Task: estimate the rVV10 result for C12H12S4 [P2_1/c, monoclinic] (under 2 GPa) (remark: doubtful: the cell isn't fully relaxed).
Answer: harmonic average of the effective mass of holes over crystal directions 0.761 m_0